First-principles data

formula; symmetry; system; functional; remark; result
amorphous Al2O3 film surface with an areal OH density of 7.2/nm²; -; reaction O-H* + APTES → O-Si(OEt)2(C3H8N)* + EtOH (APTES = (3-aminopropyl)triethoxysilane), surface cell area 1.11 nm², p = 10 Pa; transition-state theory on r2SCAN+rVV10; "not checked against measurements; one patch of a glass that a learned potential made; the slab has a lower form"; "Arrhenius-form activation energy for release of the gaseous product from the surface at 250 °C 0.90 eV; log10 of the product desorption prefactor in s⁻¹ (250 °C) 17.2; log10 of the first-order rate constant for desorption of the gaseous product in s⁻¹ at 250 °C 8.5"
low-density a-InGaZnO4 (ρ = 5.24 g/cm³); -; "O atom (bonded to 2 In and 1 Zn; 2.73 Å from the defect) at an O vacancy holding one H (charge +1; as H on metal; the missing O was bonded to 1 In and 2 Zn; nearest metals In at 1.9 Å, Zn at 2.2 Å, Zn at 2.3 Å, Zn at 3.3 Å and In at 4.1 Å)"; HSE06 on r2SCAN geometries; "such values missed their lab check; a learned potential made the glass; includes a lasting rearrangement of the glass"; electric quadrupole coupling constant C_Q of the O-17 nucleus 6.37 MHz
LiRuSn4; I4/mcm; crystal structure from r2SCAN; PBEsol + Boltzmann transport with a constant relaxation time; "the same calculation in r2SCAN missed its lab check on Hall coefficients for a constant mean free path; so anisotropic that a polycrystal's value can lie far from the mean"; "weak-field ordinary Hall coefficient at 295 K with the magnetic field along the a axis 5.21 ×10⁻¹⁰ m³/C; normal Hall coefficient at 295 K in a weak magnetic field parallel to c (negative for n-type conduction) 13.8 ×10⁻¹⁰ m³/C; ordinary Hall coefficient R_0 in the weak-field limit at 295 K, averaged over directions (negative for electron-like carriers) 8.08 ×10⁻¹⁰ m³/C"
amorphous SiO2 film surface with an areal OH density of 4.1/nm²; -; "reaction [C2H3O2]* + HfCp(OMe)3 → OMe* + [C2H3O2]Hf(C5H5)(OMe)2 (HfCp(OMe)3 = (cyclopentadienyl)trimethoxohafnium) at a full inhibitor layer of acetic acid (bound by AcOH + OH* → C2H3O2* + H2O; 3.4 per nm²), less one molecule per cell,, surface cell area 1.45 nm², p = 10 Pa"; transition-state theory on optB88-vdW//r2SCAN+rVV10; "not checked against measurements; one patch of a glass that a learned potential made; the slab has a lower form; with estimated vibrations"; "log10(net TOF / s⁻¹) at 150 °C, without competing reactions -3.3; log10(net TOF / s⁻¹) at 250 °C, without competing reactions -3.6; log10(net TOF / s⁻¹) at 350 °C, without competing reactions -3.8"
dissociation of adsorbed CHCHCHCHCC into adsorbed CCHCHCHCC and H on Mo/N-terminated β-Mo2N(001); -; -; RPBE//rev-vdW-DF2; not checked against measurements; surface reaction energy ΔE, each adsorbate in its own cell -0.28 eV
Al(dmap)(CH3) adsorbed on Ni(111); -; dmap: 1-dimethylamino-2-propoxide; optB88-vdW//rev-vdW-DF2; the same calculation in rev-vdW-DF2 missed its lab check; energy of formation from Al(s), CH4(g), H2O(g), NH3(g) and H2(g) 1.45 eV
MoOCl4 on bare TiO2 anatase (101); -; adsorbed as the whole molecule, 0.86 per square nanometre; rev-vdW-DF2//r2SCAN+rVV10; "not checked against measurements; partly dissociated, with a bond stretched by over 18%; at best metastable, as a reacted form is lower in r2SCAN+rVV10"; E_ad (negative values indicate attraction to the surface) -1.28 eV
amorphous 1:2:1 indium-gallium-zinc oxide; -; O atom (neighbours Ga at 1.80 Å (which has 4 O), Ga at 1.87 Å (4 O), Ga at 1.91 Å (5 O)), sample 1, generated by quenching, no defect introduced, smeared by 1 eV, energy axis anchored to the peak position measured for ZnO; r2SCAN with a full core hole; "such values missed their lab check; a learned potential made the glass"; "oxygen K-edge photoabsorption onset (defined by σ reaching 0.25 Mb) 533.23 eV; O K-edge XAS centroid (528–548 eV) 539.07 eV; photon energy of the 1st of 2 absorption maxima at the oxygen K edge 535.4 eV; position of the 2nd of 2 oxygen K-edge absorption peaks 539.7 eV"